Compound  Symmetry  Method  Remark  Formation energy [eV atom⁻¹]
Ta4GeC3  P-43m, no. 215  PET-MAD-S 1.6 (machine-learned potential)  -  0.06
Ti3CN2  P-3m1, no. 164  MACE-MPA-0 (machine-learned potential)  -  -1.51
TaVO5  Pm, no. 6  r²SCAN  doubtful: it includes the strain energy of another functional's geometry  -2.70
CdHgSeTe  P3m1, no. 156  revPBE+D3(BJ)  -  -0.22
ZnFeCr4S8  F-43m, no. 216  PBE  not the ground state; doubtful: it includes the strain energy of another functional's geometry  -0.67
MgPt4Sn  F-43m, no. 216  SevenNet-0 (machine-learned potential)  -  -0.44
HZO  P-4m2, no. 115  r²SCAN  doubtful: it includes the strain energy of another functional's geometry  -3.82
ZrTi2TaSi8  Pmm2, no. 25  LDA  -  -0.63